Task: estimate the dielectric-dependent range-separated hybrid r2SCAN result for C_Se in a puckered GeSe single layer without substrate (remark: a charge is only barely stable).
Answer: highest stable charge 1 e and lowest stable charge -2 e

Task: estimate the DD-RSH-CAM result for Hf on Al's site in ScAl7N8 (Cm) (an ordered alloy, on the 2a site with 4 N neighbours at a mean 1.91 Å) (remark: a lower state may be missing; a further charge may be stable; this method missed its lab check).
Answer: highest stable charge 1 e and lowest stable charge -1 e

Task: estimate the r2SCAN with HSE06 band edges result for In on Si's site in 4H-SiC (P63mc) (on the 2b site with 4 C neighbours at a mean 1.89 Å) (remark: a lower state may be missing; a further charge may be stable; this method missed its lab check).
Answer: highest stable charge 0.00 e and lowest stable charge -1 e

Task: estimate the HSE06 result for an As_i center in CdI2-type HfS2 (remark: a lower state may be missing; the guest may have taken a host atom's site; a further charge may be stable; this method missed its lab check).
Answer: highest stable charge 3 e

Q: What does r2SCAN with HSE06 band edges give for a Zr_Ta center in LiNbO3-type LiTaO3 (remark: a further charge may be stable; this method missed its lab check)?
A: The highest stable charge is 3 e and the lowest stable charge is -1 e.

Task: estimate the r2SCAN+rVV10 with HSE06 band edges result for a W_Cd center in wurtzite CdSe (P63mc) (remark: a further charge may be stable).
Answer: highest stable charge 2 e and lowest stable charge 0.00 e

Q: What does HSE06 give for Ge at the P site of monolayer black phosphorus (free-standing)?
A: The highest stable charge is 0.00 e and the lowest stable charge is -1 e.

Task: estimate the r2SCAN with HSE06 band edges result for a Ti_Ce center in ceria (CeO2) (remark: this method missed its lab check).
Answer: highest stable charge 4 e and lowest stable charge 0.00 e

Task: estimate the r2SCAN+rVV10 with HSE06 band edges result for a Ru_W center in 2H-WS2 (P63/mmc).
Answer: highest stable charge 1 e

Q: What does DD-RSH-CAM give for a K_i center in B1 MgO (remark: a lower state may be missing; this method missed its lab check)?
A: The highest stable charge is 1 e and the lowest stable charge is 0.00 e.

Q: What does HSE06 give for a Bi_As center in zinc-blende AlAs (F-43m) (remark: a charge may not be stable)?
A: The highest stable charge is 1 e and the lowest stable charge is 0.00 e.

Task: estimate the HSE06 result for interstitial Cr in Ge4Se3S (P-1) (an ordered alloy) (remark: a lower state may be missing; a further charge may be stable; this method missed its lab check).
Answer: highest stable charge 2 e and lowest stable charge 0.00 e

Task: estimate the r2SCAN with HSE06 band edges result for an Ag_i center in wurtzite ZnO (remark: a lower state may be missing).
Answer: highest stable charge 1 e and lowest stable charge 0.00 e

Task: estimate the DD-RSH-CAM result for a Sn_La center in hexagonal La2O3 (P-3m1) (remark: this method missed its lab check).
Answer: highest stable charge 1 e and lowest stable charge -1 e

Q: What does r2SCAN with HSE06 band edges give for a Fe_Si center in GeSi3 (P-4m2) (chemically ordered alloy, 2g lattice site, coordination shell of 2 Si and 2 Ge with mean radius 2.38 Å) (remark: a further charge may be stable; this method missed its lab check)?
A: The highest stable charge is 0.00 e and the lowest stable charge is -1 e.

Task: estimate the HSE06 result for an O_i center in sphalerite ZnTe (remark: a further charge may be stable; a lower state may be missing; this method missed its lab check).
Answer: highest stable charge 0.00 e and lowest stable charge -2 e